First-principles data

formula; symmetry; case; method; remark; result
F₆NbSr; #225; -1.2% uniaxial strain along [110]; DFT-PBEsol; -; "reflectance at 589 nm 3.031 %; refractive index at 589 nm 1.422; extinction coefficient at 589 nm 0.003; refractive index at 193 nm 2.068; extinction coefficient at 193 nm 0.043"
ordered In₀.₇₅Ga₀.₂₅Lu; #123; -; OFR2; -; "reflectance at 589 nm 53.57 %; refractive index at 589 nm 3.215; extinction coefficient at 589 nm 3.151; refractive index at 193 nm 1.151; extinction coefficient at 193 nm 2.197"
Br₄Cl₂Pb₃; #164; -; HSE06+BSE; -; "reflectance at 589 nm 17.68 %; refractive index at 589 nm 2.451"
O₈Pb₅Sn₃; #107; -; rSCAN; -; "reflectance at 589 nm 22.58 %; refractive index at 589 nm 2.809; extinction coefficient at 589 nm 0.060; refractive index at 193 nm 1.549; extinction coefficient at 193 nm 1.304"
BeNiS₄Zn₂; #121; -; DFT-r2SCAN; -; "reflectance at 589 nm 17.02 %; refractive index at 589 nm 2.357; extinction coefficient at 589 nm 0.302; refractive index at 193 nm 3.010; extinction coefficient at 193 nm 1.382"
F₆IrK; #166; -; DFT-r2SCAN; doubtful: two programs disagree under PBEsol; "reflectance at 589 nm 9.158 %; refractive index at 589 nm 1.868; refractive index at 193 nm 2.074; extinction coefficient at 193 nm 0.084"
tetragonal O₃W; #130; +0.75% uniaxial strain along [001]; DFT-HSE06; doubtful; "reflectance at 589 nm 20.84 %; extinction coefficient at 589 nm 0.000"
AsCuN₂; #1; -; DFT-r2SCAN; -; "reflectance at 589 nm 20.17 %; refractive index at 589 nm 1.803; extinction coefficient at 589 nm 1.085; refractive index at 193 nm 2.168; extinction coefficient at 193 nm 1.272"
Cr4NiGaC2; P-6m2; +0.75% uniaxial strain along [11-20]; DFT-PBEsol; -; "reflectance at 589 nm 60.13 %; refractive index at 589 nm 3.328; extinction coefficient at 589 nm 3.829; refractive index at 193 nm 1.631; extinction coefficient at 193 nm 2.866"
Bi₂Ir₂O₇ pyrochlore; -; -; LAK; -; "reflectance at 589 nm 10.98 %; refractive index at 589 nm 1.970; extinction coefficient at 589 nm 0.178; refractive index at 193 nm 1.629; extinction coefficient at 193 nm 1.808"
GaNiPdPt; #47; -; OFR2; -; "reflectance at 589 nm 66.73 %; refractive index at 589 nm 3.046; extinction coefficient at 589 nm 4.501; refractive index at 193 nm 1.635; extinction coefficient at 193 nm 1.824"
Lu₃Sb₄Sc; #221; -; r²SCAN+rVV10; -; "reflectance at 589 nm 40.98 %; refractive index at 589 nm 3.673; refractive index at 193 nm 1.512; extinction coefficient at 193 nm 2.050"